Calculated properties

Au4PbSiP4 (space group Amm2) / GGA-PBE (remark: doubtful: the cell and its end members may not have kept one structure) / enthalpy of mixing ΔH_mix from the Cmcm end members Au2PbP2 and Au2SiP2 -15.05 meV/atom